| formula | symmetry | case | method | result |
|---|---|---|---|---|
| BaRhNiGa2 | I-4m2 | - | DFT-PBEsol | elastic modulus C$_{33}$ 60.68 GPa; elastic modulus C$_{44}$ 42.05 GPa; free-carrier plasma energy averaged over all directions 4.036 eV; bare in-plane plasma frequency ω$_p$,ab 3.763 eV; Drude ħω_p (c-axis component) 4.532 eV; bulk resistivity × MFP, directional mean 17.93 10⁻¹⁶ Ω m² |
| Rb$_2$SiH$_6$ | Fm-3m, #225 | at the lattice parameters of Cs$_2$SiH$_6$ | DFT-PBEsol | lowest zone-centre optic mode frequency (negative when imaginary) 67.06 cm⁻¹ |